Calculated properties

Crystal	Symmetry	Functional	Average volume per atom [Å^3/atom]
Pb2Se5	P1	r2SCAN+rVV10	27.6
ScNi2Ge3	I4/mmm	DFT-r2SCAN	16.8